RPBE//r²SCAN+rVV10 predicts that the reaction O-Cu(hfac)* + H2O → O-Cu(OH)* + Hhfac (co-reactant's ligand exchange; following O-H* + Cu(hfac)2 → O-Cu(hfac)* + Hhfac; the grafted Cu is bonded to one O of the surface) on silanol-terminated SiO2(101) in the α-cristobalite structure, α_OH = 4.9 OH/nm² (single silanols only) (surface supercell of 1.63 nm²) (remark: r2SCAN+rVV10 missed its lab check on barriers; a higher saddle may lie on the way) has an activation barrier (from the adsorbed state) of 1.32 eV, a transition-state energy (relative to the separated reactants) of 0.90 eV, a reverse barrier (from the adsorbed products) of 0.06 eV and an overall barrier (largest rise from any state to a later one, desorption included) of 1.32 eV.